We ran PBEsol on a H interstitial (H_i) in Mg2Ir5SiB2 [P4/mbm, no. 127] and found that its binding energy of one added H atom is -0.57 eV, its volume that one added H atom takes up is 2.9 Å³ and its change of the cell's net moment with one H atom added is 0.00 μB.

When a neutral S vacancy (V_S) in AgAlSnS4 (silver aluminum tin sulfide) [I-4, no. 82] is calculated with r2SCAN, the change of the net moment by a vacancy is 0.00 μB.

We ran r2SCAN+rVV10 on CuMnGaS3 (copper manganese gallium sulfide) [C2221, no. 20] and found that its volume is 19.2 Å³/atom.

We ran r2SCAN on the (010) facet of BaSrLa4O8 (barium strontium lanthanum oxide) [Pmc21, no. 26] and found that its ionization energy is 4.91 eV.

When Bi2S [P-3m1] is calculated with r2SCAN+D4, the shear modulus is 18 GPa and the Young's modulus is 46 GPa.

We ran r2SCAN+rVV10 on Na15Ba12RhAs16 (sodium barium rhodium arsenide) [P1, no. 1] and found that its formation energy is -0.94 eV/atom.

We ran r2SCAN on the (010) facet of RbTlSe3 (rubidium thallium selenide) [Cmc21, no. 36] and found that its surface energy is 0.17 J/m2.

We ran r2SCAN on HfPd intermetallic [Cmcm, no. 63] and found that its density is 12.80 g/cm³, its cohesive energy is 5.92 eV/atom and its states at Fermi level is 0.566 per eV per atom.

When Cr2Ta2O11 (chromium tantalum oxide) [R-3m, no. 166] is calculated with r2SCAN+U+rVV10, the formation energy is -2.29 eV/atom.

We ran r2SCAN+rVV10 on Ca3Cu2Sn2P4 [P-3m1] and found that its density is 4.27 g/cm³, its energy above competing phases is 10 meV/atom and its cohesive energy is 4.09 eV/atom.

We ran r2SCAN on CaAl2Ge2 [P-3m1] and found that its net magnetic moment is 0.00 μB/atom.

We ran the study of doping limits (r2SCAN, against HSE06's band edges) on CdInON [Pca21, no. 29] and found that its n-type doping limit below the conduction-band bottom is -1.67 eV, its p-type doping limit above the valence-band top is 2.14 eV and its lower doping limit is -1.67 eV.

When chalcopyrite BeSiAs2 is calculated with HSE06, the theoretical band gap is 1.65 eV.

When the (001) surface of Lu3Rh2Cd [P4/mmm] is calculated with r2SCAN+rVV10, the surface energy is 1.34 J/m2.

When Rb2ZnSnTe4 (rubidium zinc tin telluride) [I-42m, no. 121] is calculated with HSE06, the volume is 36.5 Å³/atom.

When a Ga interstitial (Ga_i) in Cd5ZnO6 (cadmium zinc oxide) [C2/m, no. 12] is calculated with the study of a defect (r2SCAN, against HSE06's band edges), the defect's formation energy in mid-gap, under the growth that favours it is -0.55 eV and the interstitial's formation energy in mid-gap, from its element is -2.18 eV.